Computed values

GeBr⁺ formation from gas-phase GeFBr (e⁻ + GeFBr → GeBr⁺ + F + 2e⁻) by PBE0-D3(BJ)//ωB97X-D3(BJ) (remark: not checked against measurements) → thermochemical threshold at 0 K 12.58 eV
dissociative electron capture by gaseous GaF2(OH) to form the GaF2⁻ anion and neutral OH by r2SCAN-D4//ωB97X-D3(BJ) (remark: not checked against measurements) → thermochemical threshold at 0 K 1.30 eV
NH2⁻ formation from gaseous NbO(NH2)2 by electron-induced ion-pair dissociation, leaving NbO(NH2)⁺ by B2GP-PLYP-D3(BJ)//ωB97X-D3(BJ) (remark: not checked against measurements) → thermochemical threshold at 0 K 10.65 eV
dissociative (e,2e) reaction of gas-phase CBr2I leading to neutral CBr2 and the I⁺ ion by ωB97M-V//ωB97X-D3(BJ) (remark: not checked against measurements) → thermochemical threshold at 0 K 11.96 eV